First-principles data

When tetragonal La₂ZnAl₇ (P4mm, No. 99) is calculated with r²SCAN, the absorption of a small sphere in water (400 to 700 nm) is 11 μm²/μm³ and the absorption of a small sphere in water (700 to 1350 nm) is 4.4 μm²/μm³.